We ran transition-state theory on ωB97M-V//r2SCAN+rVV10 on (cyclopentadienyl)tris(dimethylamido)zirconium adsorbed on a full inhibitor layer of butanethiol (bound by BuSH + OH* → C4H9S* + H2O; 3.3 per nm²) on non-crystalline HfO2 with 6.7 surface OH groups per square nanometer (A = 1.19 nm² per cell) (remark: not checked against measurements; one patch of a glass that a learned potential made; with estimated vibrations) and found that its Arrhenius activation energy E_a,des for desorption of the intact molecule, T = 250 °C is 0.88 eV, its log10 of the molecular desorption rate constant in s⁻¹ at 150 °C is 8.5, its log10 of the molecular desorption rate constant in s⁻¹ at 250 °C is 10.5 and its log10 of the molecular desorption rate constant in s⁻¹ at 350 °C is 11.8.

We ran transition-state theory on optB88-vdW//r2SCAN+rVV10 on tricarbonyl(trimethylenemethane)ruthenium adsorbed on a full inhibitor layer of 2,2,6,6-tetramethyl-3,5-heptanedione (enol) (bound by Hthd → C11H19O2* + ½ H2; 1.7 per nm²), less one molecule per cell, on bare TiN(100) slab (A = 1.78 nm² per cell) (remark: not checked against measurements; its electronic state is in doubt; with estimated vibrations) and found that its Arrhenius activation energy E_a,des for desorption of the intact molecule, T = 250 °C is 1.35 eV, its log10 of the molecular desorption rate constant in s⁻¹ at 150 °C is 3.6, its log10 of the molecular desorption rate constant in s⁻¹ at 250 °C is 6.7 and its log10 of the molecular desorption rate constant in s⁻¹ at 350 °C is 8.7.

We ran transition-state theory on r2SCAN+rVV10 on dichlorobis(cyclopentadienyl)hafnium adsorbed on a full inhibitor layer of aniline (bound by aniline → C6H6N* + ½ H2; 2.7 per nm²) on clean W(110) surface (A = 1.48 nm² per cell) (remark: not checked against measurements; with estimated vibrations) and found that its Arrhenius activation energy E_a,des for desorption of the intact molecule, T = 250 °C is 0.81 eV, its log10(ν_des / s⁻¹) for desorption of the intact molecule at 250 °C is 17.6, its log10 of the molecular desorption rate constant in s⁻¹ at 150 °C is 8.0, its log10 of the molecular desorption rate constant in s⁻¹ at 250 °C is 9.8 and its log10 of the molecular desorption rate constant in s⁻¹ at 350 °C is 11.1.

We ran transition-state theory on r2SCAN+rVV10 on bis(ethylcyclopentadienyl)ruthenium adsorbed on a full inhibitor layer of (tert-butyl)(dimethylamino)dimethylsilane (bound by SiMe2(tBu)(NMe2) + H* → SiC6H15* + C2H7N; 2.1 per nm²) on non-crystalline SiO2 with 4.1 surface OH groups per square nanometer (A = 1.45 nm² per cell) (remark: not checked against measurements; one patch of a glass that a learned potential made; the slab has a lower form; with estimated vibrations) and found that its Arrhenius activation energy E_a,des for desorption of the intact molecule, T = 250 °C is 0.70 eV, its log10(ν_des / s⁻¹) for desorption of the intact molecule at 250 °C is 18.2, its log10 of the molecular desorption rate constant in s⁻¹ at 150 °C is 9.9, its log10 of the molecular desorption rate constant in s⁻¹ at 250 °C is 11.5 and its log10 of the molecular desorption rate constant in s⁻¹ at 350 °C is 12.6.

When tricarbonyl(trimethylenemethane)ruthenium adsorbed on a full inhibitor layer of (dimethylamino)dimethyl(3,3,3-trifluoropropyl)silane (bound by SiMe2(C2H4CF3)(NMe2) → SiC7H15NF3* + ½ H2; 1.9 per nm²), less one molecule per cell, on bare Ru(0001) (1.57 nm² cell) is calculated with transition-state theory on optB88-vdW//r2SCAN+rVV10 (remark: not checked against measurements; with estimated vibrations), the Arrhenius activation energy E_a,des for desorption of the intact molecule, T = 250 °C is 1.12 eV, the log10 of the molecular desorption rate constant in s⁻¹ at 150 °C is 4.8, the log10 of the molecular desorption rate constant in s⁻¹ at 250 °C is 7.4 and the log10 of the molecular desorption rate constant in s⁻¹ at 350 °C is 9.1.

When MoCl5 adsorbed on clean Cu(100) surface (A = 1.01 nm² per cell) is calculated with transition-state theory on optB88-vdW//r2SCAN+rVV10 (remark: not checked against measurements), the Arrhenius activation energy E_a,des for desorption of the intact molecule, T = 250 °C is 3.14 eV, the log10 of the molecular desorption rate constant in s⁻¹ at 150 °C is -19.9, the log10 of the molecular desorption rate constant in s⁻¹ at 250 °C is -12.7, the log10 of the molecular desorption rate constant in s⁻¹ at 350 °C is -7.9 and the log10 of the molecular desorption rate constant in s⁻¹ at 450 °C is -4.4.